{"formula": "ZnCo2Ge2", "sg": "P-3m1, #164", "xc": "DFT (r2SCAN)", "total magnetic moment per atom [μ_B/atom]": 0.00}
{"formula": "Ni5YSi3", "sg": "Pnma, #62", "xc": "DFT (r2SCAN)", "total magnetic moment per atom [μ_B/atom]": 0.00}
{"formula": "Y2Mo3O12", "sg": "C2/c", "xc": "r2SCAN+U", "total magnetic moment per atom [μ_B/atom]": 0.00}
{"formula": "Al4(P2S6)3", "sg": "C2", "xc": "HSE06+D3", "total magnetic moment per atom [μ_B/atom]": 0.00}
{"formula": "Tb4InSe3", "sg": "I4/mmm", "xc": "r2SCAN+rVV10", "remark": "4f moments left out", "total magnetic moment per atom [μ_B/atom]": 0.00}
{"formula": "Y8RhPd8Bi7", "sg": "F-43m", "xc": "DFT (r2SCAN)", "total magnetic moment per atom [μ_B/atom]": 0.00}
{"formula": "Pd4S", "sg": "P-421c", "xc": "OFR2", "total magnetic moment per atom [μ_B/atom]": 0.00}
{"formula": "LaTaN3", "sg": "Cm", "xc": "DFT (r2SCAN)", "total magnetic moment per atom [μ_B/atom]": 0.00}
{"formula": "NiNb4B", "sg": "P4/mcc, #124", "xc": "DFT (r2SCAN)", "total magnetic moment per atom [μ_B/atom]": 0.00}
{"formula": "Pb7Li8K8SiF48", "sg": "P312, #149", "xc": "PBE0", "total magnetic moment per atom [μ_B/atom]": 0.00}
{"formula": "ZnSHBr", "sg": "P6_3mc, #186", "xc": "r2SCAN+rVV10", "total magnetic moment per atom [μ_B/atom]": 0.00}
{"formula": "LiAlTe2", "sg": "I-42d", "xc": "DFT (r2SCAN)", "total magnetic moment per atom [μ_B/atom]": 0.00}
{"formula": "AlCu5Pd2", "sg": "Pbam, #55", "xc": "DFT (r2SCAN)", "total magnetic moment per atom [μ_B/atom]": 0.00}
{"formula": "CaSr7Ba24O32", "sg": "R3m, #160", "xc": "r2SCAN0", "total magnetic moment per atom [μ_B/atom]": 0.00}
{"formula": "Al16Si8Se7S", "sg": "I-4", "xc": "r2SCANh", "total magnetic moment per atom [μ_B/atom]": 0.00}
{"formula": "Ga3Fe3Mn2", "sg": "Pmmm, #47", "xc": "DFT (r2SCAN)", "total magnetic moment per atom [μ_B/atom]": 0.00}